formula; case; theory; remark; result
clean (110) surface of tungsten; "reaction [C6H5N]H* + Al(iBu)3 → [C6H5N]Al(iBu)2* + isobutane (Al(iBu)3 = triisobutylaluminium) at a full inhibitor layer of aniline (bound by aniline → C6H6N* + ½ H2; 2.7 per nm²), in-plane cell area 1.48 nm²"; r2SCAN+rVV10; not checked against measurements; "energy of the transition state with respect to the separated reactants -0.32 eV; activation energy from the adsorbed state 1.14 eV; reaction energy with the products still adsorbed, referenced to the separated reactants -1.94 eV; E(separated products) − E(separated reactants) -1.39 eV"
clean (0001) surface of ruthenium; "reaction Ru(tmm)(CO)3 → Ru(tmm)(CO)3* (between the inhibitors; Ru(tmm)(CO)3 = tricarbonyl(trimethylenemethane)ruthenium) at a full inhibitor layer of FC6H4NH2 (bound by FC6H4NH2 → C6H5NF* + ½ H2; 2.5 per nm²), less one molecule per cell,, in-plane cell area 1.57 nm²"; r2SCAN+rVV10; "not checked against measurements; the top may be a constrained point on the way into the layer"; "energy of the transition state with respect to the separated reactants -0.23 eV; activation energy from the adsorbed state 0.33 eV"
amorphous SiO2 with 4.1 OH per nm²; "reaction O-H* + MoO2Cl2 → O-MoO2Cl* + HCl at a full inhibitor layer of (dimethylamino)dimethyl(3,3,3-trifluoropropyl)silane (bound by SiMe2(C2H4CF3)(NMe2) + H* → SiC5H10F3* + C2H7N; 2.1 per nm²), less one molecule per cell,, 1.45 nm² cell"; r2SCAN+rVV10; "not checked against measurements; one patch of a glass that a learned potential made; the slab has a lower form"; "energy of the transition state with respect to the separated reactants 0.03 eV; activation energy from the adsorbed state 0.81 eV; reaction energy with the products still adsorbed, referenced to the separated reactants -0.16 eV; E(separated products) − E(separated reactants) -0.10 eV"
aminated m-HfO2(001) (3.8 μ-NH2 and 3.8 μ-OH per nm²); "reaction [C6H5N]H* + HfCl4 → [C6H5N]HfCl3* + HCl at a full inhibitor layer of aniline (bound by aniline + NH2* → C6H6N* + NH3; 3.8 per nm²), less one molecule per cell,, in-plane cell area 1.06 nm²"; ωB97M-V//r2SCAN+rVV10; "not checked against measurements; from a constrained structure, not a true saddle; the slab has a lower form; the true top may be higher"; "energy of the transition state with respect to the separated reactants -0.78 eV; activation energy from the adsorbed state 1.59 eV"
disordered RuO2 layer on Ru(0001), with 3.8 OH per nm² (a model of ruthenium's native oxide), carrying the product of O-H* + MoOCl4 → O-MoOCl3* + HCl; reaction MoOCl3* + H2 → MoHOCl2* + HCl, surface cell area 1.57 nm², p = 10 Pa; transition-state theory on optB88-vdW//r2SCAN+rVV10; "not checked against measurements; its electronic state is in doubt; one patch of a glass that a learned potential made"; "log10 of the net rate per site in s⁻¹ at 150 °C, for this reaction in the absence of competing ones -9.7; log10 of the net rate per site in s⁻¹ at 250 °C, for this reaction in the absence of competing ones -7.4; log10 of the net rate per site in s⁻¹ at 350 °C, for this reaction in the absence of competing ones -5.9; log10 of the net rate per site in s⁻¹ at 450 °C, for this reaction in the absence of competing ones -4.8"
amorphous TiO2 with 4.1 OH per nm²; "HfCl4 adsorbed on a full inhibitor layer of trimethoxy(propyl)silane (bound by Si(nPr)(OMe)3 + H* → SiC5H13O2* + CH4O; 2.0 per nm²), 1.46 nm² cell, gas at 10 Pa"; transition-state theory on optB88-vdW//r2SCAN+rVV10; "not checked against measurements; it binds more strongly between the inhibitors; one patch of a glass that a learned potential made; with estimated vibrations"; log10(θ) at adsorption-desorption equilibrium for the intact molecule, 250 °C, reactions ignored -0.2
a-Al2O3 with an OH site density of 7.2 sites/nm²; tris(acetylacetonato)ruthenium adsorbed, surface cell area 2.22 nm², p = 10 Pa; transition-state theory on r2SCAN+rVV10; "not checked against measurements; a lower, reacted state exists; one patch of a glass that a learned potential made; the slab has a lower form"; log10(θ) at adsorption-desorption equilibrium for the intact molecule, 250 °C, reactions ignored -3.3
amorphous MoO3 with 4.1 OH per nm² (a model of molybdenum's native oxide), carrying the product of O-H* + MoO2Br2 → O-MoO2Br* + HBr; reaction MoO2Br* + H2 → (MoO2Br·H2)* (with its H-H bond parted), 1.46 nm² cell, gas at 10 Pa; transition-state theory on optB88-vdW//r2SCAN+rVV10; "not checked against measurements; a structure isn't fully relaxed; one patch of a glass that a learned potential made; the path was followed in a higher electronic state; the precursor's own reaction is doubtful; with estimated vibrations"; "log10 of the net rate per site in s⁻¹ at 150 °C, for this reaction in the absence of competing ones -17.7; log10 of the net rate per site in s⁻¹ at 250 °C, for this reaction in the absence of competing ones -13.9; log10 of the net rate per site in s⁻¹ at 350 °C, for this reaction in the absence of competing ones -11.3; log10 of the net rate per site in s⁻¹ at 450 °C, for this reaction in the absence of competing ones -9.4"
bare Cu(111); "HfCl4 adsorbed on a full inhibitor layer of p-toluidine (bound by toluidine → C7H8N* + ½ H2; 4.0 per nm²), less one molecule per cell,, 1.48 nm² cell, gas at 10 Pa"; transition-state theory on optB88-vdW//r2SCAN+rVV10; "not checked against measurements; it binds more strongly between the inhibitors; with estimated vibrations"; log10(θ) at adsorption-desorption equilibrium for the intact molecule, 250 °C, reactions ignored -7.2
clean (110) surface of molybdenum; "reaction InCp → In* + C5H5* (InCp = (cyclopentadienyl)indium) at a full inhibitor layer of (dimethylamino)trimethylsilane (bound by SiMe3(NMe2) → SiC5H14N* + ½ H2; 2.0 per nm²), in-plane cell area 1.54 nm²"; rev-vdW-DF2//r2SCAN+rVV10; "not checked against measurements; a higher saddle may lie on the way; from a constrained structure, not a true saddle; the inhibitors move aside, over an unknown barrier; the top may be a constrained point on the way into the layer"; "energy of the transition state with respect to the separated reactants 0.23 eV; ΔE_TS, inhibited minus uninhibited surface, each at its best site 2.53 eV"
clean (111) surface of iridium; "reaction MoO2Cl2 → MoO2Cl* + Cl* at a full inhibitor layer of aniline (bound by aniline → aniline*; 1.3 per nm²), surface cell area 1.59 nm², p = 10 Pa"; transition-state theory on optB88-vdW//r2SCAN+rVV10; "not checked against measurements; the product can fall back, so it assumes a further step that takes 1 s; with estimated vibrations"; "log10 of the net rate per site in s⁻¹ at 250 °C, for this reaction in the absence of competing ones 2.0; log10 of the net rate per site in s⁻¹ at 400 °C, for this reaction in the absence of competing ones 1.6; log10 of the net rate per site in s⁻¹ at 550 °C, for this reaction in the absence of competing ones 1.2"
amorphous WO3 with 4.1 OH/nm² (model of the native oxide on W); "reaction O-H* + Ru(EtCp)2 → O-Ru(EtCp)* + EtCpH (Ru(EtCp)2 = bis(ethylcyclopentadienyl)ruthenium) at a full inhibitor layer of 3-hexyne (bound by hexyne + H* → C6H11*; 2.7 per nm²), less one molecule per cell,, surface cell area 1.46 nm², p = 10 Pa"; transition-state theory on optB88-vdW//r2SCAN+rVV10; "not checked against measurements; from a constrained structure, not a true saddle; one patch of a glass that a learned potential made; the separated products may be too high; with estimated vibrations"; "log10 of the net rate per site in s⁻¹ at 150 °C, for this reaction in the absence of competing ones -11.8; log10 of the net rate per site in s⁻¹ at 250 °C, for this reaction in the absence of competing ones -9.5; log10 of the net rate per site in s⁻¹ at 350 °C, for this reaction in the absence of competing ones -8.2"
clean tungsten-terminated WC(0001); "reaction Ru(EtCp)2 → C14H17Ru* + H* (by C-H scission; Ru(EtCp)2 = bis(ethylcyclopentadienyl)ruthenium) at a full inhibitor layer of (dimethylamino)trimethylsilane (bound by SiMe3(NMe2) → SiC4H12N* + CH3*; 1.1 per nm²), in-plane cell area 0.88 nm²"; rev-vdW-DF2//r2SCAN+rVV10; not checked against measurements; reaction energy with the products still adsorbed, referenced to the separated reactants -1.12 eV
pristine (100) surface of TiN; "reaction Mo(CO)6 → Mo(CO)5* + CO* at a full inhibitor layer of CF3COOH (bound by CF3COOH → C2O2F3* + ½ H2; 5.6 per nm²), less one molecule per cell,, surface cell area 1.78 nm², p = 10 Pa"; transition-state theory on r2SCAN+rVV10; "not checked against measurements; from a constrained structure, not a true saddle; with estimated vibrations"; "k_B T² d ln k/dT for the reaction from the adsorbed state at 250 °C 0.75 eV; log10 of the pre-exponential factor for the reaction from the adsorbed state in s⁻¹ at 250 °C 10.6; decadic logarithm of the rate coefficient in s⁻¹ for reaction out of the adsorbed state at 250 °C 3.4; log10 of the forward rate per site in s⁻¹ at 250 °C, ignoring the reverse reaction -3.6"
Si(100)-(2×1), with one NH2 and one H on each dimer, and every NH2 on the same side of the row; reaction Si-H* + RuCp2 → Si-Ru(C5H5)* + CpH (RuCp2 = bis(cyclopentadienyl)ruthenium), 1.18 nm² cell; rev-vdW-DF2//r2SCAN+rVV10; r2SCAN+rVV10 missed its lab check on barriers; "activation energy from the adsorbed state 2.18 eV; energy of the transition state with respect to the separated reactants 1.56 eV"
product state of O-H* + Ru(EtCp)(dmpd) → O-Ru(EtCp)* + Hdmpd on a-Ta2O5 at 4.7 OH nm⁻²; reaction Ru(EtCp)* + H2 → RuH(EtCp)* + H* (with that H on an atom that held the fragment), in-plane cell area 1.27 nm²; r2SCAN+rVV10; "one patch of a glass that a learned potential made; the precursor's own reaction is doubtful; the slab has a lower form"; "q_B(reacting O, TS) from Bader charge analysis -1.24 e; q_B(reacting Ru, TS) from Bader charge analysis 0.69 e"
pristine (110) surface of NiAl; "reaction [C4H9S]* + MoO2Cl2 → Cl* + [C4H9S]MoO2Cl at a full inhibitor layer of butanethiol (bound by BuSH → C4H9S* + ½ H2; 6.5 per nm²), less one molecule per cell,, in-plane cell area 0.92 nm²"; optB88-vdW//r2SCAN+rVV10; "not checked against measurements; the reference layer relaxed to a lower form"; E(separated products) − E(separated reactants) 0.10 eV
wurtzite CoO(0001) with 5.7 bridging OH per nm² (a model of cobalt's native oxide); inhibitor layer of bis(dimethylamino)dimethylsilane (bound by SiMe2(NMe2)2 + H* → SiC4H12N* + C2H7N), 1.40 nm² cell; HSE06-D3(BJ)//r2SCAN+rVV10; "r2SCAN+rVV10 missed its lab check on layers' densities and losses; this form may be reached only by further steps"; full-layer coverage, until sites run out or further molecules gain over 0.5 eV less than the first 2.8 molecules per nm²
β-Si3N4(0001) with 6.0 OH and 6.0 NH per nm², carrying the product of O-H* + Mo(NtBu)2(NMe2)2 → O-Mo(NtBu)2(NMe2)* + HNMe2; reaction Mo(NtBu)2(NMe2)* + H2 → MoH(NtBu)(NHtBu)(NMe2)*, in-plane cell area 1.50 nm²; rev-vdW-DF2//r2SCAN+rVV10; "not checked against measurements; a lower path may exist; the precursor's own reaction is doubtful; the slab has a lower form"; "activation energy from the adsorbed state 1.51 eV; energy of the transition state with respect to the separated reactants 1.40 eV"